Simulation summary

SiO2 over Si3N4, N vacancy (charge -1; 5.8 Å into the amorphous Si3N4 from the interface; nearest its centre are Si at 1.1 Å, Si at 1.7 Å and Si at 1.8 Å) in a stack
functional: PBEsol on HSE06 geometries
remark: atoms' shifts narrowly missed their lab check; one small model of the interface
initial-state N 1s binding-energy shift caused by the defect (one atom 2.7 Å from the defect's centre, the 2nd highest in value of 3 sorts there): -0.30 eV
initial-state N 1s binding-energy shift caused by the defect (one atom 2.7 Å from the defect's centre, the highest in value of 3 sorts there): -0.22 eV
initial-state N 1s binding-energy shift caused by the defect (one atom 2.8 Å from the defect's centre): -0.19 eV
initial-state Si 2p binding-energy shift caused by the defect (one atom 2.9 Å from the defect's centre): -0.60 eV
initial-state N 1s binding-energy shift caused by the defect (one atom 3.0 Å from the defect's centre): -0.50 eV
initial-state Si 2p binding-energy shift caused by the defect (one atom 3.2 Å from the defect's centre): -0.44 eV

Si4O5N2 on Si(001), N dangling bond (backed by two Si) (charge -1; 3.8 Å into the amorphous Si4O5N2 from the interface; nearest its centre are N at 0.0 Å, Si at 1.6 Å and Si at 1.6 Å) in a stack
functional: PBEsol on HSE06 geometries
remark: atoms' shifts narrowly missed their lab check; one small model of the interface
initial-state N 1s binding-energy shift caused by the defect (one atom 2.9 Å from the defect's centre, the higher in value of 2 sorts there): -0.77 eV
initial-state O 1s binding-energy shift caused by the defect (one atom 3.3 Å from the defect's centre): -0.66 eV
initial-state Si 2p binding-energy shift caused by the defect (mean over 2 atoms 3.4 Å from the defect's centre): -0.71 eV
initial-state O 1s binding-energy shift caused by the defect (mean over 2 atoms 3.4 Å from the defect's centre): -0.67 eV
initial-state Si 2p binding-energy shift caused by the defect (one atom 3.5 Å from the defect's centre): -0.68 eV
initial-state Si 2p binding-energy shift caused by the defect (one atom 3.7 Å from the defect's centre): -0.48 eV